crystal	case	theory	result
solid Al(C4H10NO)(tBu)2 (C4H10NO has SMILES CNCCC[O-])	molecular crystal, space group Pbcn, 8 formula units per primitive cell, hypothetical packing copied from the Ga analogue	rev-vdW-DF2	average length of the Al–O bonds 1.789 Å; average length of the Al–C bonds 2.023 Å; average length of the Al–N bonds 2.046 Å; shortest non-bonded O...H distance between molecules 2.03 Å; shortest non-bonded C...H distance between molecules 2.57 Å; minimum intermolecular H–H distance 2.02 Å
solid Al(C9H18NO)(C7H13N)H2 (C9H18NO has SMILES CC1(C)CCCC(C)(C)N1[O-], C7H13N has SMILES C1CN2CCC1CC2)	molecular crystal, space group P21/m, 2 formula units per primitive cell	rev-vdW-DF2	average length of the Al–O bonds 1.774 Å; average length of the Al–N bonds 2.020 Å; minimum intermolecular H–H distance 2.04 Å; shortest non-bonded C...H distance between molecules 2.73 Å; minimum intermolecular C–C distance 3.44 Å
solid Al(OtBu)3(C2H7N) (C2H7N has SMILES CNC)	molecular crystal, space group P21/c, 4 formula units per primitive cell, hypothetical packing copied from the Ga analogue, an ordered model of a disordered crystal	rev-vdW-DF2	average length of the Al–O bonds 1.741 Å; average length of the Al–N bonds 1.987 Å; shortest non-bonded O...H distance between molecules 1.97 Å; minimum intermolecular H–H distance 2.14 Å; shortest non-bonded C...H distance between molecules 2.79 Å; shortest non-bonded Al...N distance between molecules 4.04 Å
solid Al2(C4H10NO)2(Me)4 (C4H10NO has SMILES CNCCC[O-])	molecular crystal, space group P21/c, 2 formula units per primitive cell	rev-vdW-DF2	average length of the Al–O bonds 1.917 Å; average length of the Al–C bonds 2.009 Å; average length of the Al–N bonds 2.201 Å; minimum intermolecular H–H distance 1.95 Å; shortest non-bonded C...H distance between molecules 2.63 Å; shortest non-bonded N...H distance between molecules 2.97 Å